{"formula": "Np2Te5", "sg": "P42/nmc", "case": "+1.5% uniaxial strain along [110]", "xc": "DFT-r2SCAN", "net spin moment [μB/atom]": 0.98}
{"formula": "FeGaI6", "sg": "Cm", "xc": "HSE06+D3", "net spin moment [μB/atom]": 0.62}
{"formula": "Ba2PtNiSb2", "sg": "P-6m2", "xc": "DFT-HSE06", "net spin moment [μB/atom]": 0.06}
{"formula": "Pt3CoCu6Al2", "sg": "Cm", "xc": "DFT-PBEsol", "net spin moment [μB/atom]": 0.12}
{"formula": "La2VNiO6", "sg": "R-3", "case": "under biaxial strain of -0.5% in the (0001) plane", "xc": "DFT-HSE06", "remark": "not the ground state", "net spin moment [μB/atom]": 0.30}
{"formula": "MnPtNi2", "sg": "P4/mmm", "xc": "DFT (LDA)", "net spin moment [μB/atom]": 1.02}
{"formula": "Fe7Si", "sg": "I4/mmm", "xc": "DFT-r2SCAN", "net spin moment [μB/atom]": 2.21}
{"formula": "CoPtCu5", "sg": "R3m", "case": "under biaxial strain of +2.4% in the (0001) plane", "xc": "HSEsol", "net spin moment [μB/atom]": 0.31}
{"formula": "Mn4ZnGaC2", "sg": "P-6m2", "xc": "PBEsol+SOC", "net spin moment [μB/atom]": 1.00}
{"formula": "Hf5Mn4Cu", "sg": "P4/mmm", "xc": "vdW-DF-cx", "net spin moment [μB/atom]": 0.31}
{"formula": "Pb2CoSbO6", "sg": "Fm-3m", "xc": "DFT-r2SCAN", "remark": "doubtful: the cells may be in different spin or electronic states, so their differences needn't come from the stated change", "net spin moment [μB/atom]": 0.40}
{"formula": "Co5Al4Ge", "sg": "P4/mmm", "xc": "DFT (LDA)", "net spin moment [μB/atom]": 0.06}